{"formula": "W4Ir5Zn", "sg": "P4/mmm", "xc": "MACE-MPA-0 (machine-learned potential)", "cell volume per atom [Å^3/atom]": 14.9}
{"formula": "C14 HfFe₂", "sg": "P6₃/mmc, No. 194", "xc": "r2SCAN", "cell volume per atom [Å^3/atom]": 14.5}